* Li2HCl [No. 127]: PET-OMAD-S (machine-learned potential) (remark: doubtful: the cell is unstable against strain in DFT) c11 52.51 GPa, c12 31.85 GPa, c13 -7.49 GPa, c33 142.9 GPa, c44 -21.02 GPa
* Bi2OTe2 [No. 129], in the Bi2OSe2 lattice: PET-OMat-S+D3(BJ) (machine-learned potential) c11 136.6 GPa, c12 118.1 GPa, c13 103.1 GPa, c33 78.12 GPa, c44 3.70 GPa
* tin(IV) oxide [No. 137]: SevenNet-0 (machine-learned potential) (remark: doubtful: the cell is unstable against strain in DFT) c11 249.5 GPa, c12 231.3 GPa, c13 72.94 GPa, c33 172.9 GPa, c44 -31.48 GPa
* TiCuPt [No. 216]: EAM (force field) (remark: doubtful: the cell is unstable against strain in DFT) c11 153.5 GPa, c12 115.1 GPa, c44 -10.94 GPa